Simulation summary

Ta-doped Σ9 (114)[1-10] symmetric tilt grain boundary of fcc Cu, substituting on the most open Cu site, one solute atom per 1.08 nm²; r2SCAN (remark: this method missed its lab check); dopant or impurity segregation energy, bulk Cu substitutional site as zero (negative if trapped) -0.60 eV
Ge at the coincidence interface of Cu(111) with Ti-terminated TiN(111), one solute atom per 0.66 nm², matched at 4:3 surface cells, rotated by 30°, TiN strained by -2.4% and -2.4%; RPBE (remark: not checked against measurements; an idealized interface, with no sites tried inside the TiN); energy change on moving the solute from a substitutional site in bulk Cu to the most stable segregation site -0.51 eV